zinc-blende InP (space group F-43m), interstitial H by the study of a defect (r2SCAN, against HSE06's band edges, with one trapped carrier's self-interaction removed) → defect's formation energy in mid-gap, under the growth that favours it 1.69 eV
N2OZr2 (space group C2/m), Si replacing N by the study of a defect (r2SCAN, against HSE06's band edges) → defect's formation energy in mid-gap, under the growth that favours it 4.07 eV, peak of the defect's emission 2.05 eV, defect's classical barrier to capture 2.95 eV
CdZn3Se4 (space group P-43m), Cd on Zn's site by the study of a defect (r2SCAN, against HSE06's band edges) → defect's formation energy in mid-gap, under the growth that favours it 0.04 eV